Computed values

| formula | symmetry | system | functional | electron affinity [eV] |
|---|---|---|---|---|
| MnP2GeSe6 | C2 | 2D sheet, 1 layer | DFT (PBE) | 4.33 |